Computed values

Crystal & Space group & Functional & Result \\
\hline
cubic NaCaPtSn & F$\bar{4}$3m & r2SCAN & magnetic moment 0.00 μB per atom \\
Cu5Ga & Pmmn & r2SCAN & volume 11.9 Å³ per atom \\
trigonal Y$_{2}$O$_{2}$S(01$\bar{1}$1) surface & - & r2SCAN & ionization energy 5.40 eV \\
rhombohedral KClF$_{6}$ & R$\bar{3}$m & r2SCAN & volume 14.3 Å³ per atom \\